First-principles data

formation of cyclo[CCH(O)CH2CH2CCHCHCH]* and H* from cyclo[CCH(O)CH2CH2CCHCH2CH]* on the Rh(111) facet / optB88-vdW//rev-vdW-DF2 (remark: the same calculation in rev-vdW-DF2 missed its lab check) / activation energy from the adsorbed reactant: 0.61 eV
decomposition of surface-bound MoBr4 to surface-bound MoBr3 and bromine adatom on Mo(321) / optB88-vdW//rev-vdW-DF2 (remark: the same calculation in rev-vdW-DF2 missed its lab check; it probably has a faster way to split; further bonds break past the saddle) / activation energy from the adsorbed reactant: 0.06 eV / transition-state energy referenced to the vapor-phase reactant: -6.41 eV
dissociation of adsorbed SiBrCl into SiCl* and Br* on Si-terminated C54 TiSi2(111) / rev-vdW-DF2 (remark: this method missed its lab check; the saddle has no imaginary mode on a rigid slab; the saddle is mainly another motion than the bond's breaking) / activation energy from the adsorbed reactant: 0.43 eV
the reaction Ru(Me-amd)(CO)* → Ru(Me-amd)* + CO* on Ru(10-15), Me-amd: N,N'-dimethylacetamidinate / rev-vdW-DF2 (remark: this method missed its lab check) / activation energy from the adsorbed reactant: 0.15 eV
the reaction C2H2* → CHC* + H* on Ir(211) / optB88-vdW//rev-vdW-DF2 (remark: the same calculation in rev-vdW-DF2 missed its lab check) / activation energy from the adsorbed reactant: 0.58 eV / transition-state energy referenced to the vapor-phase reactant: -2.64 eV
CH3CH2CH2_ad → CH3CHCH2_ad + H_ad on Al-terminated γ-TiAl (110) / rev-vdW-DF2 (remark: this method missed its lab check) / activation energy from the adsorbed reactant: 0.90 eV
the reaction CNH* → NH* + C* on Co/Si-terminated CoSi(100) / rev-vdW-DF2 (remark: this method missed its lab check) / activation energy from the adsorbed reactant: 1.87 eV
SiHCH3* → SiCH3* + H* step on ruthenium/silicon-terminated CsCl-type RuSi(110) / optB88-vdW//rev-vdW-DF2 (remark: the same calculation in rev-vdW-DF2 missed its lab check) / activation energy from the adsorbed reactant: 0.39 eV
the reaction CH2CH* → CH2C* + H* on Al/Ir-terminated IrAl(110) / rev-vdW-DF2 (remark: this method missed its lab check) / activation energy from the adsorbed reactant: 0.53 eV
COOH(a) → CO(a) + OH(a), NiSi(111), Ni/Si termination / optB88-vdW//rev-vdW-DF2 (remark: the same calculation in rev-vdW-DF2 missed its lab check) / activation energy from the adsorbed reactant: 0.55 eV
elementary step RuCl4* + * → RuCl3* + Cl* on RuAl(100) with Al termination / optB88-vdW//rev-vdW-DF2 (remark: the same calculation in rev-vdW-DF2 missed its lab check) / activation energy from the adsorbed reactant: 0.47 eV / transition-state energy referenced to the vapor-phase reactant: -6.47 eV
surface reaction C2H5(a) → C2H4(a) + H(a) on the Si termination of hexagonal MoSi2(10-11) / rev-vdW-DF2 (remark: this method missed its lab check; the surface itself rearranges) / activation energy from the adsorbed reactant: 1.30 eV